Computed values

| Crystal | System | Theory | Remark | Result |
|---|---|---|---|---|
| aluminium nitride (AlN) | magnesium–carbon defect pair (Mg_Al–C_N), charge +1, spin 1/2, about C1 symmetry, nucleus: Al with 4 N at 1.87 to 1.96 Å, 2.91 Å from the atom with the most spin | DD-PBE0 on HSE06 geometries | this charge is never the stable one | ²⁷Al nuclear quadrupole coupling constant (NQCC) 8.58 MHz; spin density integrated over the atom's Voronoi cell 0.017 electrons |
| isolated Al adatom on Ag(111) under 3% biaxial compressive strain | - | transition-state theory on PBEsol with r²SCAN+rVV10's prefactor | not checked against measurements; the prefactor is assumed, and may be tenfold off | per-path rate constant for adatom exchange with a surface atom at 25 °C 1.8 s⁻¹; per-path rate constant for adatom exchange with a surface atom at 100 °C 500 s⁻¹; per-path rate constant for adatom exchange with a surface atom at 250 °C 300000 s⁻¹; per-path rate constant for adatom exchange with a surface atom at 400 °C 1e+07 s⁻¹ |
| elementary step CO2* → CO* + O* on CO-precovered Ru(10-15) (8.9 CO/nm²) | periodic surface cell of 1.35 square nanometres | rev-vdW-DF2 | the layer rearranges into a higher form than its reference, and a lower one may exist; the search may have missed a lower arrangement of the layer | oxygen-carbon distance in the activated complex (bond being broken) 1.90 Å; modulus of the imaginary harmonic frequency of the transition structure on a rigid slab 416 cm-1; q_Bader(ads) at the TS -1.14 e; zero-point vibrational energy correction to the forward reaction barrier -0.06 eV |
| an N vacancy near the interface of Si3N4 on GaN(1-100) | 1.6 Å into the GaN from interface 2, at a site bonded to 4 Ga | HSE | one site in one model; this method missed its lab check; includes rebonding | ε_vert(0→-1) − E_VBM(GaN) 3.75 eV; E_relax after vertical transition (0 → -1) 0.82 eV; ε_vert(-1→0) − E_VBM(GaN) 2.11 eV; E_relax after vertical transition (-1 → 0) 0.81 eV; ΔQ (0/-1) 3.5 amu^½ Å |